DFT results

orthorhombic MgSeO3 (space group Pnma) by HSE06 -> calculated E_gap 5.60 eV
trigonal AlGeTe3 (space group P-31m), temperature: 300 by Boltzmann equation in PET-OMAD, on a structure that the potential relaxed and DFT didn't -> average lattice thermal conductivity at 300 K from the Boltzmann transport equation with a machine-learned potential 2.71 W m⁻¹ K⁻¹, κL along the highest-κL direction (BTE, MLIP, 300 K) 3.83 W m⁻¹ K⁻¹, LTC in the most thermally resistive direction at 300 K from the phonon Boltzmann equation with MLIP force constants 0.481 W m⁻¹ K⁻¹, max-to-min anisotropy ratio of the phonon thermal conductivity at 300 K from BTE calculations with a machine-learned force field 7.96, average lattice thermal conductivity without isotope scattering at 300 K from the Boltzmann transport equation with a machine-learned interatomic potential 2.75 W m⁻¹ K⁻¹, phonon ⟨Γ/ω⟩ at 300 K (MLIP, BTE) 2.85 %
orthorhombic Fe2ScSi2 (space group Pbcm) by r2SCAN -> ρ 5.37 g/cc, formation energy with respect to competing phases -45 meV per atom, crystal binding energy relative to isolated atoms 5.11 eV atom⁻¹
MnFe14Al (space group Cmmm), (010) surface by r2SCAN -> γ_surf 2.35 J m-2
Ta6Nb5 (space group C2/m), (40-3) surface by r2SCAN+rVV10 -> γ_surf 2.70 J m-2
trigonal Zn2CaAs2 (space group P-3m1), (10-11) surface plane by r2SCAN -> VBM depth below vacuum 4.02 eV
orthorhombic Lu4LiGe4 (space group Pnma), (101) surface plane by r2SCAN -> γ_surf 1.26 J m-2
magnetoplumbite-type Al12CaO19 by G₀W₀@r2SCAN -> calculated difference between the direct and fundamental G0W0 band gaps without excitonic effects 0.00 eV
orthorhombic Rh2MgP (space group Cmcm), (041) surface plane by r2SCAN -> γ_surf 1.45 J m-2
triclinic VZn2BiO6 (space group P-1) by strained cells' stresses (r2SCAN) -> longitudinal elastic constant cl (input to AMSET) 128 GPa
SnInCuS4 thiospinel (space group Imma) by r2SCAN -> r2SCAN-BTE κl ∥ a at 300 K 4.39 W m⁻¹ K⁻¹, BTE-calculated b-direction phonon thermal conductivity κph at 300 K in r2SCAN 3.27 W m⁻¹ K⁻¹, r2SCAN BTE lattice thermal conductivity along c at 300 K 4.05 W m⁻¹ K⁻¹, r2SCAN BTE mean free path Λ50 at 50% thermal conductivity accumulation at 300 K 82.8 nm, direction-averaged phonon thermal conductivity of the isotopically pure crystal at 300 K from the Boltzmann transport equation with r2SCAN 3.92 W m⁻¹ K⁻¹, r2SCAN BTE 4ph share of heat-carrying phonon scattering at T = 300 K 10.9 %
Ba2CdS3 (space group Pnma) by HSE06 -> calculated E_gap 3.16 eV
hexagonal Sn2K (space group P6_3/mmc) by r2SCAN -> magnetic moment 0.00 Bohr magnetons per atom
5H-CaAlSi (space group P-6m2) by r2SCAN -> volume per atom 22.2 Å^3/atom
shandite-type Pb2Rh3S2 by r2SCAN+rVV10 -> volume per atom 18.8 Å^3/atom
CaTa2B6 (space group Immm) by r2SCAN -> bulk modulus B0 208 GPa
cubic Rh4Ca3Ge4 (space group I-43m) by Meep, on r2SCAN -> extinction ratio of the wire grid at 365 nm 18.6 dB, WGP transmittance at 365 nm 64 %
rhombohedral NpAc6O12 (space group R-3), temperature: 300, grain: 50, mass of: Ac, mass: 164.9 by Boltzmann equation in r2SCAN, with Ac's mass set to 164.9 (remark: without scattering by spins) -> directionally averaged κL at 300 K from the r2SCAN phonon BTE with one element's mass altered 4.48 W m⁻¹ K⁻¹, maximum directional κL at 300 K from the r2SCAN phonon Boltzmann transport equation with one element's mass modified 4.95 W m⁻¹ K⁻¹, κ_lat along the lowest-conductivity axis (T = 300 K, BTE, r²SCAN, mass of one atomic species changed) 4.25 W m⁻¹ K⁻¹, κL,max/κL,min at 300 K (r²SCAN, BTE, mass of one element modified) 1.16, orientationally averaged lattice thermal conductivity κl at 300 K with monoisotopic elements and mass substitution on one species (Peierls–Boltzmann equation, r2SCAN) 4.48 W m⁻¹ K⁻¹, r2SCAN phonon thermal conductivity in the a direction at 300 K from Boltzmann transport theory with one element's mass artificially altered 4.25 W m⁻¹ K⁻¹
tetragonal SnPb4Tl4 (space group I4/mmm) by r2SCAN+rVV10 -> magnetic moment 0.00 Bohr magnetons per atom
alpha-Sr2VO4 (space group I4/mmm) by r2SCAN+U -> highest magnetic moment on any atom 0.77 μ_B, magnetisation μ0M 0.00 T, energy by which FM order is favored over the best competing order -11 meV per magnetic atom
orthorhombic ZnMgLi3 (space group Cmcm) by r2SCAN -> modulus of rigidity 15 GPa, Young's modulus of elasticity 37 GPa
Hf2MoAl3 (space group R-3m) by derived from Eliashberg theory (on r2SCAN's linear response, with PBEsol's spin-orbit correction) -> defect-free depairing current density jdp 3.37 MA/cm²
chalcopyrite InLiSe2 (space group I-42d) by r2SCAN+rVV10 -> bulk modulus B0 36 GPa
monoclinic Hf6C5 (space group C2/m) by r2SCAN -> r2SCAN plasma frequency 3.83 eV, r2SCAN square-wire resistivity ρ (w = 8 nm, T = 300 K) 29.9 uOhm cm, ρph(77 K) from Ziman's formula with r2SCAN 1.59 uOhm cm, Drude mean free time of electrons at 300 K from the r2SCAN functional 19.4 fs, r2SCAN phonon-limited TCR at 300 K 0.482 % per K, ρ_max/ρ_min over crystal directions in r2SCAN 1.45